DFT results

InBaP (space group #62), neutral vacancy on the indium sublattice (V_In); r2SCAN; net magnetic moment of the vacancy supercell relative to the pristine supercell: 0.00 μB
olivine-type Ca2SiS4; GW (G0W0@r²SCAN); calculated electronic band gap: 5.3 eV
ordered Mg0.5Zn0.5Te (space group #115); HSE06; E_f: -0.8 eV/atom
TaP2(10-1) surface (space group #12); r2SCAN; surface energy γ: 1.4 J m-2